Formula  Case  Functional  Remark  Result
amorphous Si3N4 with 4.3 NH2 and 4.3 NH per nm², carrying the product of Ru(tmm)(CO)3 → Ru(tmm)(CO)2* + CO  reaction Ru(tmm)(CO)2* + H2 → Ru(tmm)(CO)2(H2) (which leaves the surface), 1.16 nm² cell, gas at 10 Pa  transition-state theory on ωB97M-V//r²SCAN+rVV10  not checked against measurements; a higher saddle may lie on the way; its edge-sharing tetrahedra may be unusually reactive; one patch of a glass that a learned potential made; the slab has a lower form  log10 of the net rate per site in s⁻¹, ignoring competing reactions (150 °C) -6.7; log10 of the net rate per site in s⁻¹, ignoring competing reactions (250 °C) -4.6; log10 of the net rate per site in s⁻¹, ignoring competing reactions (350 °C) -3.1; log10 of the net rate per site in s⁻¹, ignoring competing reactions (450 °C) -2.0
non-crystalline SiO$_2$ with 4.1 surface OH groups per square nanometer  reaction [C2H5O]* + MoO2Cl2 → Cl* + [C2H5O]MoO2Cl at a full inhibitor layer of ethanol (bound by EtOH + OH* → C2H5O* + H2O; 3.4 per nm²), supercell area 1.45 nm², p$_{gas}$ = 10 Pa  transition-state theory on ωB97M-V//r²SCAN+rVV10  not checked against measurements; an unconfirmed saddle; one patch of a glass that a learned potential made; the slab has a lower form; with estimated vibrations  log10 of the net rate per site in s⁻¹, ignoring competing reactions (250 °C) -6.2; log10 of the net rate per site in s⁻¹, ignoring competing reactions (400 °C) -5.0; log10 of the net rate per site in s⁻¹, ignoring competing reactions (550 °C) -4.2
Ru (0001), bare  reaction Hf(NMe2)4 → C8H23HfN4* + H* (by C-H scission; Hf(NMe2)4 = tetrakis(dimethylamido)hafnium) at a full inhibitor layer of thiophene (bound by thiophene → C4H4S*; 2.5 per nm²), supercell area 1.57 nm², p$_{gas}$ = 10 Pa  transition-state theory on rev-vdW-DF2//r²SCAN+rVV10  not checked against measurements; assumes that the H is carried off; with estimated vibrations  log10 of the net rate per site in s⁻¹, ignoring competing reactions (150 °C) -1.6; log10 of the net rate per site in s⁻¹, ignoring competing reactions (250 °C) -2.6; log10 of the net rate per site in s⁻¹, ignoring competing reactions (350 °C) -3.2
non-crystalline HfO$_2$ with 6.7 surface OH groups per square nanometer  reaction O-H* + Hf(NMe2)4 → O-Hf(NMe2)3* + HNMe2 (Hf(NMe2)4 = tetrakis(dimethylamido)hafnium) at a full inhibitor layer of CF3COOH (bound by CF3COOH + OH* → C2O2F3* + H2O; 4.2 per nm²), less one molecule per cell,, supercell area 1.19 nm², p$_{gas}$ = 10 Pa  transition-state theory on HSE06-D3(BJ)//r²SCAN+rVV10  not checked against measurements; from a constrained structure, not a true saddle; one patch of a glass that a learned potential made; with estimated vibrations  log10 of the net rate per site in s⁻¹, ignoring competing reactions (150 °C) -4.8; log10 of the net rate per site in s⁻¹, ignoring competing reactions (250 °C) -5.0; log10 of the net rate per site in s⁻¹, ignoring competing reactions (350 °C) -5.0
amorphous Al2O3 with 7.2 OH per nm²  reaction InCp → In* + C5H5* (InCp = (cyclopentadienyl)indium), 1.11 nm² cell, gas at 10 Pa  transition-state theory on HSE06-D3(BJ)//r²SCAN+rVV10  r2SCAN+rVV10 missed its lab check on sticking probabilities; a higher saddle may lie on the way; one patch of a glass that a learned potential made; other bonds change too; the adsorbed molecule has a nearly broken bond; the product can fall back, so it assumes a further step that takes 1 s; the slab has a lower form; with estimated vibrations  log10 of the net rate per site in s⁻¹, ignoring competing reactions (150 °C) -10.3; log10 of the net rate per site in s⁻¹, ignoring competing reactions (250 °C) -10.8; log10 of the net rate per site in s⁻¹, ignoring competing reactions (350 °C) -11.1; log10 of the net rate per site in s⁻¹, ignoring competing reactions (450 °C) -11.3